silver (Ag) (No. 225) was studied in DFT (PBE), where its bulk modulus equals 92 GPa. Experiment gives it a bulk modulus of 101 GPa (fcc, 298 K).
ScIn$_{3}$Al$_{2}$N$_{6}$ (No. 8) was studied in PET-OMat-S (machine-learned potential), where its bulk modulus equals 141 GPa.
Within revPBE+D3(BJ), MgCdIn4O8 (F-43m) is found to have a bulk modulus of 130 GPa.
Within DFT (PBEsol), HfZr$_{3}$Si$_{4}$S$_{4}$ (No. 107) is found to have a bulk modulus of 141 GPa.